Simulation summary

DFT-r2SCAN gives a tantalum substitutional on magnesium in magnesium aluminum oxide spinel in Fd-3m a distance from the Ta atom to its nearest neighbour, O (charge -1) of 1.95 Å and a displacement of the Ta atom from the lattice site (charge -1) of 0.40 Å.
DFT-r2SCAN predicts that a tantalum substitutional on silicon in zirconium orthosilicate in I41/amd has a distance from the Ta atom to its nearest neighbour, O (charge -3) of 1.89 Å and a displacement of the Ta atom from the lattice site (charge -3) of 0.26 Å.